Calculations on Au2Ni2In (P3m1) with PBEsol yield a magnetization M of 0.14 μ_B/atom.
Calculations on a nanosheet of VAsI with LDA yield a magnetization M of 0.33 μ_B/atom.
With PBEsol, we obtain for hexagonal Mn3Sn (#194) (+0.5% equibiaxial strain in (0001)) a magnetization M of 1.25 μ_B/atom.
Calculations on cubic CoPtAl2 (#225) (keeping the CoNiAl2 lattice) with r²SCAN yield a magnetization M of 0.29 μ_B/atom.
With SCAN, we obtain for LaFeO3 (R-3c) (at 4 GPa) a magnetization M of 0.81 μ_B/atom. As measured, LaFeO3 (orthorhombic perovskite, Pnma) at ambient pressure has a saturation moment per atom of 0.0088 μB (single crystal, in a saturating field, weak ferromagnetic moment of canted antiferromagnet, bulk).
With r²SCAN+rVV10, we obtain for monoclinic MoSn2Se6 (#12) (keeping the MoSn2S6 lattice) a magnetization M of 0.13 μ_B/atom.
Calculations on monoclinic BiCrTiO5 (#12) with PBE+U yield a magnetization M of 0.00 μ_B/atom.
With PBEsol, we obtain for tetragonal MnCoPd3Ni3 (#115) a magnetization M of 1.06 μ_B/atom.